DFT results

Within r2SCAN meta-GGA, CoNi₂Ir [I4̄m2, No. 119] is found to have a volume of 11.8 A^3/atom.

BaTb₂ZnO₅ [Pnma, No. 62] was studied in r2SCAN meta-GGA, where its mean Bader basin volume V_Bader of Ba equals 22.9 Å^3, its mean Bader basin volume V_Bader of Tb equals 13.4 Å^3, its mean Bader basin volume V_Bader of Zn equals 9.4 Å^3 and its mean Bader basin volume V_Bader of O equals 13.3 Å^3.